Simulation summary

Compound & Space group & Method & Remark & Result & experimental value \\
\hline
Al$_6$NP$_5$ & Pmm2 & DFT (PBEsol) & doubtful: the gap is so narrow that the bands may be inverted & directionally averaged hole effective mass (harmonic mean) 0.417 m₀ & - \\
RaSe$_2$ & C2/c & r2SCAN meta-GGA & - & theoretical energy band gap 1.19 eV & - \\
wurtzite cadmium monoxide & - & HISS & - & theoretical energy band gap 1.88 eV & CdO (Fm-3m): optical gap = 2.2 eV \\
Al$_2$GaLuO$_6$ & R3m & MACE-MPA-0 (machine-learned potential) & - & second-order elastic constant C$_{44}$ 112.4 GPa; ν (Hill average) 0.310; longitudinal sound velocity v$_l$ (polycrystalline) 7.091 km/s; polycrystalline shear wave velocity 3.721 km/s; Θ$_D$ (elastic) 561.5 K & - \\